Formula  Space group  Functional  Unit-cell edge length a [Å]  Lattice parameter b [Å]  c-axis length [Å]
Hg5Se2Te3  Imm2, orthorhombic  DFT-PBE  4.601  22.98  6.473